According to r2SCAN, Sc5PTe4 in Immm has a crystal density of 5.271 g/cm³, a mean nearest-neighbor separation of 2.806 Å, a lattice parameter a of 4.023 Å, a cell length b of 5.737 Å, a c of 20.91 Å and an average of the 6 shortest interatomic distances from the P site of 2.691 Å.

According to r2SCAN, Ge₃SiTaW in C2, no. 5 has a crystal density of 10.97 g/cm³, a mean nearest-neighbor separation of 2.560 Å, a lattice parameter a of 4.802 Å, a cell length b of 8.871 Å, a c of 4.958 Å and an angle between the a and c axes of the conventional cell of 118.9 °.

At the rVV10 level, C₁₀H₈N₂O₂Te in P-1, no. 2 shows a crystal density of 2.166 g/cm³, a mean nearest-neighbor separation of 1.231 Å, a lattice parameter a of 4.717 Å, a cell length b of 6.611 Å, a c of 15.88 Å and an average Te-site bond length (first coordination sphere) of 1.904 Å.

According to r2SCAN, AgAuZnGeTe4 in I-4 has a crystal density of 6.528 g/cm³, a mean nearest-neighbor separation of 2.677 Å, a lattice parameter a of 6.172 Å, a c of 12.73 Å and an average of the 4 shortest interatomic distances from the Au site of 2.712 Å.

According to r2SCAN, Bi₂NiO₆Ru in P4/mmm, no. 123 has a crystal density of 9.393 g/cm³, a mean nearest-neighbor separation of 2.108 Å, a lattice parameter a of 5.539 Å, a c of 3.882 Å and an average of the 6 shortest interatomic distances from the Ni site of 1.958 Å.

According to r2SCAN, NiPb₂Sr in Cmcm, no. 63 has a crystal density of 8.720 g/cm³, a mean nearest-neighbor separation of 2.823 Å, a lattice parameter a of 4.789 Å, a cell length b of 18.72 Å, a c of 4.765 Å and an average Pb-site bond length (first coordination sphere) of 2.756 Å.

When GeTe (Fm-3m) is measured, the density is 6.19 g/cm³ (β, cubic) and a = 6.01 Å (β, rock-salt, high-temperature phase, stable above 630-700 K). At the r2SCAN+rVV10 level, cubic GeTe in Fm-3m, no. 225 shows a crystal density of 6.351 g/cm³, a mean nearest-neighbor separation of 2.969 Å, a lattice parameter a of 5.938 Å and an average of the 6 shortest interatomic distances from the Te site of 2.969 Å.

At the PBEsol level, Ir₂Si₂Zr in I4/mmm, no. 139 shows a crystal density of 11.51 g/cm³, a mean nearest-neighbor separation of 2.467 Å, a lattice parameter a of 3.949 Å, a c of 9.838 Å and an average of the 4 shortest interatomic distances from the Ir site of 2.373 Å.

According to r2SCAN, AgInSn in P4mm, no. 99 (pressurized to 4 GPa) has a crystal density of 8.660 g/cm³, a mean nearest-neighbor separation of 3.029 Å and an average of the 12 shortest interatomic distances from the Ag site of 3.069 Å.

According to PBEsol, Co₇Ti in Fm-3m, no. 225 ((001) in-plane biaxial strain of -2.25%) has a crystal density of 9.083 g/cm³, a mean nearest-neighbor separation of 2.419 Å, a shortest center-to-vertex distance in the Ti coordination polyhedron of 2.419 Å, a longest Ti bond length in the first coordination shell of 2.482 Å and a perpendicular strain ε⊥ along the (001) normal of 2.724 %.

According to r2SCAN, Cu₆InNi in P-6m2, no. 187 has a crystal density of 9.200 g/cm³, a mean nearest-neighbor separation of 2.546 Å, a lattice parameter a of 5.226 Å, a c of 4.235 Å and an average of the 12 shortest interatomic distances from the Ni site of 2.601 Å.

According to PBEsol, Ga₄InLiSe₈ in P-42m, no. 111 has a crystal density of 4.951 g/cm³, a mean nearest-neighbor separation of 2.447 Å, a lattice parameter a of 5.465 Å, a c of 11.59 Å and an average of the 4 shortest interatomic distances from the Li site of 2.527 Å.

At the r2SCAN level, NiO₃Sb in Pnma, no. 62 (remark: not the ground state; doubtful: the cells may be in different spin or electronic states, so their differences needn't come from the stated change) shows a crystal density of 6.906 g/cm³, a mean nearest-neighbor separation of 2.022 Å, a lattice parameter a of 5.570 Å, a cell length b of 7.578 Å, a c of 5.206 Å and an average of the 8 shortest interatomic distances from the Sb site of 2.378 Å.

At the r2SCAN level, Al₂As₃In₄P₃ in P3m1, no. 156 shows a crystal density of 4.570 g/cm³, a mean nearest-neighbor separation of 2.506 Å, a lattice parameter a of 4.129 Å, a c of 20.45 Å and an average of the 4 shortest interatomic distances from the P site of 2.530 Å.

At the r2SCAN level, As₄CdGa₂Ge in I-42m, no. 121 shows a crystal density of 5.396 g/cm³, a mean nearest-neighbor separation of 2.470 Å, a lattice parameter a of 5.813 Å, a c of 11.37 Å and an average of the 4 shortest interatomic distances from the Ge site of 2.439 Å.

At the r2SCAN level, Al₅GaNi₆ in Cmmm, no. 65 shows a crystal density of 6.553 g/cm³, a mean nearest-neighbor separation of 2.476 Å, a lattice parameter a of 4.064 Å, a cell length b of 12.19 Å, a c of 5.696 Å and an average of the 8 shortest interatomic distances from the Ga site of 2.483 Å.

At the r2SCAN level, Ba₂BiSe₆Ti in R-3, no. 148 shows a crystal density of 5.717 g/cm³, a mean nearest-neighbor separation of 2.724 Å, a lattice parameter a of 7.687 Å and an average of the 6 shortest interatomic distances from the Ba site of 3.387 Å.

As measured, F6Mo (orthorhombic, Pnma) has a density of 3.27 g/cm³ (237 K). According to r2SCAN+D3(BJ), F₆Mo in P-31m, no. 162 has a crystal density of 3.659 g/cm³, a mean nearest-neighbor separation of 1.836 Å, a lattice parameter a of 4.886 Å, a c of 4.609 Å and an average of the 6 shortest interatomic distances from the Mo site of 1.836 Å.

At the r2SCAN level, Ge₂Hf₃Nb₃Si in P-62m, no. 189 shows a crystal density of 10.14 g/cm³, a mean nearest-neighbor separation of 2.693 Å, a lattice parameter a of 7.139 Å, a c of 3.662 Å and an average of the 12 shortest interatomic distances from the Hf site of 2.961 Å.

According to r2SCAN+rVV10, Bi₂F₁₂Pd in P-1, no. 2 has a crystal density of 6.504 g/cm³, a mean nearest-neighbor separation of 2.027 Å, a lattice parameter a of 5.134 Å, a cell length b of 5.172 Å, a c of 8.012 Å and an average of the 6 shortest interatomic distances from the Bi site of 2.201 Å.

According to r2SCAN+D3(BJ), C₃Te₂ in Cmce, no. 64 (pressurized to 8 GPa) has a crystal density of 6.138 g/cm³, a mean nearest-neighbor separation of 1.635 Å, a shortest center-to-vertex distance in the C coordination polyhedron of 1.300 Å, a longest C bond length in the first coordination shell of 1.300 Å and a volume change of -39.08 %.

At the r2SCAN level, Fe5Pt4Mn in P4/mmm shows a crystal density of 13.42 g/cm³, a mean nearest-neighbor separation of 2.670 Å, a lattice parameter a of 2.730 Å, a c of 18.51 Å and an average of the 12 shortest interatomic distances from the Mn site of 2.675 Å.

At the PBEsol level, Cs₂F₄O₂Pu in C2/m, no. 12 shows a crystal density of 5.766 g/cm³, a mean nearest-neighbor separation of 2.239 Å, a lattice parameter a of 10.94 Å, a cell length b of 6.557 Å, a c of 4.962 Å and an angle between the a and c axes of the conventional cell of 91.18 °.

At the r2SCAN level, Pt5IrGe3 in Amm2 shows a crystal density of 16.56 g/cm³, a mean nearest-neighbor separation of 2.470 Å, a lattice parameter a of 3.681 Å, a cell length b of 11.61 Å, a c of 6.505 Å and an average of the 12 shortest interatomic distances from the Ir site of 2.796 Å.